Simulation summary

Q: What does rev-vdW-DF2 give for the reaction Ru(dmpd)2* → Ru(dmpd)* + dmpd* on Ru(10-15) precovered with 1.2 dmpd per nm² (1.69 nm² cell, dmpd: 2,4-dimethylpentadienyl) (remark: a lower path may have been missed; the saddle is mainly another motion than the bond's breaking; DFT didn't follow the whole path)?
A: The Ru-C separation at the saddle point for the dissociating bond is 3.21 angstrom, the magnitude of the imaginary frequency at the transition state in the rigid-slab approximation is 28 1/cm, the net Bader charge on the adsorbate in the activated complex is -0.90 e and the ZPE(TS) − ZPE(reactant state) is 0.08 eV.